First-principles data

C10H9F3N2O [P2_1, No. 4]
functional: r2SCAN+rVV10
minimum carbon–oxygen bond distance d_min: 1.41 Å

Ba2Cu2As3 [Cmcm, No. 63]
functional: r2SCAN+rVV10
minimum copper–arsenic bond distance d_min: 2.32 Å
minimum barium–arsenic bond distance d_min: 3.37 Å

Cu3(PO4)2 [P-1]
functional: DFT (r2SCAN)
minimum phosphorus–oxygen bond distance d_min: 1.51 Å
minimum copper–oxygen bond distance d_min: 1.91 Å

CsK2Sn2Cl7 [Imm2, No. 44]
functional: r2SCAN+rVV10
minimum tin–chlorine bond distance d_min: 2.51 Å
minimum potassium–chlorine bond distance d_min: 2.91 Å
minimum cesium–chlorine bond distance d_min: 3.70 Å